Computed values

Calculations on the reaction H2O2* → 2 OH* on Rh(111) precovered with 1.3 hfac per nm² (1.57 nm² cell, hfac: hexafluoroacetylacetonate) with RPBE//rev-vdW-DF2 (remark: not checked against measurements; an adsorbed state may be short-lived) yield a reaction energy (each species adsorbed separately) of -2.33 eV.
With r²SCAN+rVV10//rev-vdW-DF2, we obtain for the dissociation of adsorbed CHC(O)O into adsorbed CHCO and O on Ir(100) (remark: not checked against measurements) a reaction energy (each species adsorbed separately) of 0.13 eV.